Calculated properties

compound; space group; system; theory; remark; result
C; Fd-3m, #227; divacancy, charge 0, spin 1, about C2 symmetry, nucleus: C with 4 C at 1.54 to 1.57 Å, 3.86 Å from the atom with the most spin, mean of 2 alike; r2SCAN on HSE06 geometries; "the ground state is unsure; may be spin-contaminated"; net spin on the atom (in its Voronoi cell) 0.028 electrons
zinc-blende Si0.5Ge0.5; F-43m, #216; Si monovacancy, an ordered alloy, charge -2, spin 1, about C3v symmetry, nucleus: Si with 4 Ge at 2.40 to 2.44 Å, 4.45 Å from the atom with the most spin, mean of 3 alike; HSE06; the ground state is unsure; "net spin on the atom (in its Voronoi cell) 0.013 electrons; net s spin on the atom (in its PAW sphere) 0.001 electrons; net p spin on the atom (in its PAW sphere) 0.007 electrons"
4H-SiC; -; F interstitial next to the O interstitial, 4H polytype, charge 0, spin 1/2, about Cs symmetry, nucleus: Si with 1 O at 1.76 Å and 4 C at 1.83 to 2.22 Å, 2.22 Å from the atom with the most spin; r2SCAN on HSE06 geometries; this charge is never the stable one; net spin on the atom (in its Voronoi cell) 0.019 electrons
monoclinic HfO2; P21/c; interstitial B, charge -2, spin 1/2, about C1 symmetry, nucleus: Hf with 7 O at 2.05 to 2.24 Å, 4.72 Å from the atom with the most spin; DD-PBE0 on HSE06 geometries; this charge is never the stable one; net spin on the atom (in its Voronoi cell) 0.008 electrons
zinc-blende GaP; F-43m, #216; O substitutional on P, charge 0, spin 1/2, about C3v symmetry, nucleus: P with 4 Ga at 2.36 Å, 5.95 Å from the atom with the most spin, mean of 3 alike; PBEsol on HSE06 geometries; -; net spin on the atom (in its Voronoi cell) 0.017 electrons
wurtzite GaN; P63mc, #186; Fe substitutional on Ga, charge 0, spin 5/2, about C3v symmetry, nucleus: Fe with 4 N at 1.96 to 1.97 Å, part of the defect and with the most spin; PBEsol on HSE06 geometries; -; net spin on the atom (in its Voronoi cell) 3.829 electrons
α-quartz SiO2; -; Al substitutional on Si next to a N substitutional on O, charge +1, spin 1/2, about C1 symmetry, nucleus: Si with 3 O at 1.59 to 1.63 Å and 1 N at 1.82 Å, 1.82 Å from the atom with the most spin; DD-PBE0 on HSE06 geometries; -; net spin on the atom (in its Voronoi cell) 0.006 electrons
diamond cubic Si; Fd-3m, #227; substitutional Au dopant, charge +1, spin 1, about Cs symmetry, nucleus: Si with 4 Si at 2.34 to 2.37 Å, 3.92 Å from the atom with the most spin; DD-PBE0 on HSE06 geometries; the ground state is unsure; net spin on the atom (in its Voronoi cell) 0.029 electrons